Computed values

ωB97M-V//PBE0-D3(BJ) predicts that the gas-phase reaction [InMe2(OAc)]2 → 2 InMe2(OAc) (remark: not checked against measurements) has a ΔH_diss(298 K) of 90.9 kJ mol⁻¹, a Gibbs free energy change of the reaction at 298 K and 1 bar of 29 kJ mol⁻¹, a Gibbs free energy change of the reaction at 500 K and 1 bar of -15 kJ mol⁻¹ and a Gibbs free energy change of the reaction at 700 K and 1 bar of -58 kJ mol⁻¹. PBE0-D3(BJ)//ωB97X-D3(BJ) predicts that the unimolecular gas-phase decomposition of In(NH₂)₃ to In(NH₂)₂ + NH₂ (remark: not checked against measurements) has a bond strength (BDE, 0 K) of 2.89 eV. DD-PBE0 on HSE06 geometries predicts that the Al–N complex (Al_Hf–N_O) in baddeleyite-type HfO₂ (charge +3, spin 1/2, on the O site with 3 Hf at a mean 2.08 Å, about C1 symmetry) has a total net spin on aluminum atoms of 0.01 electrons, a total net spin on hafnium atoms of 0.03 electrons, a total net spin on nitrogen atoms of 0.56 electrons and a total net spin on oxygen atoms of 0.39 electrons. ωB97M-V/SMD//B3LYP-D4 gives the Si-N cleavage reaction in the SiN_x wet etch by aqueous HF (model cluster Si(NH₂)₂F-NHSiH₃) (3 further explicit waters, etchant at 1 mol/L, associative path) (remark: this method missed its lab check; in ωB97M-V/SMD it lies below a neighboring minimum, so is no barrier from that side) a fourth transition-state free energy with respect to infinitely separated reactants (hydrogen transfer, 25 °C) of -41.2 kJ mol⁻¹. ωB97M-V/SMD//B3LYP-D4 gives the second transition state in the aqueous cleavage of the Si-O bond of Si(OH)3-OB(OH)3⁻ (a cluster model of borosilicate glass) by acid hydrolysis with H3O⁺ (3 further explicit waters, etchant at 1 mol/L, associative path; at this point: Si-O breaks and 2 H transfers) a Si–O(leaving group) Wiberg bond index of 0.34, an intrinsic atomic orbital (IAO) charge on the Si center of 1.88 e and a q_IAO(leaving O) of -0.73 e. DFT (r2SCAN) predicts that interstitial He (Heᵢ) diffusion in C54 TiSi₂ (path: the lowest for long-range travel) (remark: a rival form or path lies close; not checked against measurements) has a ΔVm (> 0 if the migration barrier rises under compression) of 1.4 Å3, a biaxial strain sensitivity of the activation energy for migration, (001) plane, tension positive of -31 meV/% and a strain sensitivity of the diffusion (migration) barrier, ∂Em/∂ε, uniaxial stress along [100], tension positive of -30 meV/%. DFT (r2SCAN) gives ZnO (space group P63mc) doped with 2.6×10²¹ cm⁻³ I (6.25% of the O sublattice) (periodic array of neutral dopants, at the undoped r2SCAN lattice, no spin-orbit coupling) (remark: not checked against measurements) an energy shift upon doping of the lowest component of the split valence band maximum of -0.158 eV, a share of the valence-band-edge spectral weight in the lowest split level of 13 %, an energy shift upon doping of the second-lowest component of the split valence band maximum of 0.111 eV and a VBM spectral weight (second split component from the bottom) of 64 %. transition-state theory on PBE0-D3(BJ) predicts that the gas-phase reaction Ta(NEtMe)5 + NH3 → Ta(NH2)(NEtMe)4 + HNEtMe (remark: not checked against measurements; the barrier from the reactants' complex may be much higher) has a log10(k′/s⁻¹), with k′ the pseudo-first-order rate constant at 100 Pa co-reactant and 200 °C of -1.2, a log10(k′/s⁻¹), with k′ the pseudo-first-order rate constant at 100 Pa co-reactant and 300 °C of -0.7 and a log10(k′/s⁻¹), with k′ the pseudo-first-order rate constant at 100 Pa co-reactant and 400 °C of -0.3. RPBE on r2SCAN geometries predicts that an excess Hf atom in non-crystalline Ru₅₀Ta₅₀ (relaxed from the largest voids, mean over sites) (remark: the same calculation in r2SCAN missed its lab check; a learned potential made the glass; some hops end in hardly any well; single hops understate the barrier to diffusion) has an activation energy of the lowest-barrier elementary jump of 1.72 eV. r2SCAN-D4//ωB97X-D3(BJ) gives gaseous H2S (name: hydrogen sulfide) (remark: this method's mean absolute error is over its lab check's limit) a vertical ionisation energy (VIE) of 10.32 eV. RPBE on rescaled r2SCAN geometries predicts that F trapped at a vacancy of Al in CoAl in Pm-3m (F next to 4 Al and 1 Co, one Co atom moved from its own site to a site of Al, including the vacancy's formation, F taken from F2 gas, removed Al referred to the pure element) (remark: not checked against measurements; run without spin, though r2SCAN would give the crystal moments; run without spin, though it lies lower with spin) has an E_sol (no ZPE) of 1.90 eV and an energy of dissolution (r2SCAN ZPVE included) of 1.91 eV. ωB97M-V//ωB97X-D3(BJ) predicts that Cl atom loss from gaseous HfCl(OH)₃ to form Hf(OH)₃ (remark: not checked against measurements) has a bond strength (BDE, 0 K) of 5.41 eV. r2SCAN+rVV10 gives the reaction Si-O + H2O → Si-OH + H-O of one molecule with one Si-O bond in glassy Zn₂SiO₄ (at one 1.62 Å bond picked for a low transition state, with the attacked Si bonded to 4 O, and the leaving O to 1 Si and 2 Zn at angles of 95° and 142° to the bond) (remark: a learned potential made the glass; other bonds change too; includes a lasting rearrangement of the glass) a ZPE(pre-reaction complex) − ZPE(free molecule) − ZPE(empty glass) of 0.12 eV. HSE06+D3(BJ)//r2SCAN+rVV10 predicts that a 2-atom Ru cluster on bare AlN(10-10) (lowest form found, unreacted with the surface) (remark: the same calculation in r2SCAN+rVV10 missed its lab check) has an Eb = [n E_adatom/slab − E_cluster/slab − (n − 1) E_slab]/n of 0.77 eV, an E_(N−1) + E1 − EN (adsorbed clusters and isolated adatom) of 1.54 eV and a per-atom atomization energy of the supported cluster, to free atoms and the bare surface of 3.73 eV. RPBE//rev-vdW-DF2 gives atomic H adsorbed on Ru(10-15) precovered with 8.9 O per nm² (1.35 nm² cell) (remark: the same calculation in rev-vdW-DF2 missed its lab check on clean surfaces; the search may have missed a lower arrangement of the layer) a H₂(g)-referenced formation energy of -0.01 eV and a ΔΔE_ads vs. clean surface (positive = weaker binding) of 0.52 eV. DFT (r2SCAN) predicts that a Zn atom (bonded to 5 O; 2.40 Å from the defect) at interstitial H (charge -1; as a hydroxyl; nearest metals Zn at 2.4 Å, Zn at 2.4 Å, Zn at 2.6 Å, Zn at 2.7 Å and In at 2.7 Å) in amorphous multicomponent oxide with In, Ga and Zn cations in a mole ratio of 1:3:6 (remark: such values missed their lab check; a learned potential made the glass; it may ionize in a larger cell; metals trap two of the electrons, and in HSE06 such forms are almost never as stable as charge +1) has a zinc-67 quadrupolar coupling C_Q of 21.2 MHz and a quadrupole asymmetry parameter η of 0.59. CCSD(T)//ωB97X-D3(BJ) predicts that the gas-phase dissociative ionization e⁻ + ZrCl(NMe2) → Zr(NMe2)⁺ (rearranged) + Cl + 2 e⁻ (remark: not checked against measurements; a ground state's spin is unsure) has a reaction threshold energy from thermochemistry at 0 K of 10.95 eV. rev-vdW-DF2 with HSE06 band edges predicts that Ni in an interstitial position (Niᵢ) in alpha-GeTe in R3m (with the pure elements as reservoirs) (remark: a lower state may be missing; not checked against measurements) has a ΔHf (EF = E_VBM + Eg/2) of 0.63 eV and a stable charge state q at midgap EF of 0.00 e. DFT (r2SCAN) gives O vacancy with 2 added H atoms near the amorphous Al₂O₃/amorphous InGaZn₄O₇ interface (1.9 Å into the amorphous Al2O3 from interface 1) (remark: one site in one model; a lower structure may be missing; not checked against measurements) a −ΔE for the capture of 2 free H atoms, with q = +2 before and after capture of 4.46 eV. binary-encounter-Bethe (BEB) theory on Hartree-Fock orbitals with an ωB97M-V threshold predicts that gaseous SiMe3(Me-amd) (name: (N,N'-dimethylacetamidinato)trimethylsilane) (remark: not checked against measurements) has a peak electron-impact total ionization cross section (TICS) of 26.0 Å² and an electron ionization (EI) cross-section peak energy of 74 eV. r2SCAN+rVV10 gives wz-AlN with a cation-site Gd concentration of 41.7% (stress-free, one quasi-random Al28Gd20N48 cell) a mass density ρ of 5.906 g/cc, an effective polar phonon frequency normal to the c axis of 489 cm⁻¹ and an effective polar phonon frequency for E ∥ c of 427 cm⁻¹. r2SCAN+rVV10 gives a pseudomorphic Pt film on Nb(100) (1 monolayer) a Φ of 4.90 eV, a d_min(first layer–Nb_sub) of 2.67 Å, a Bader atomic charge averaged over the first layer of -1.01 e, a surface-layer spin moment per atom, magnitude, from Hirshfeld analysis of 0.00 μ_B and a top-layer d-band centroid relative to the Fermi energy of -2.96 eV. hybrid DFT (HSE06) predicts that Al on Si's site next to a vacancy of N in beta-Si3N4 in P63/m (charge -1, spin 1/2, on the N site with 3 Si at a mean 1.73 Å, about Cs symmetry, nucleus: N with 2 Si at 1.70 Å and 1 Al at 1.89 Å, 2.98 Å from the atom with the most spin) has a ¹⁴N HFC principal value Aii (lowest in magnitude) of 9.50 MHz, an intermediate-magnitude principal value of the ¹⁴N hyperfine tensor of 9.58 MHz, an A(¹⁴N) principal value (largest in magnitude) of 13.3 MHz and a core polarisation term of the ¹⁴N isotropic HFCC of -0.93 MHz. ωB97M-V//ωB97X-D3(BJ) predicts that gaseous SiCl(NMe2) (name: chloro(dimethylamido)silicon) has a Si 3p AO contribution to the excess-electron MO (optimized anion) of 90 %, a Cl 3p AO contribution to the excess-electron MO (optimized anion) of 6 % and a root-mean-square radius of the excess electron's orbital at the optimized anion geometry of 2.0 Å.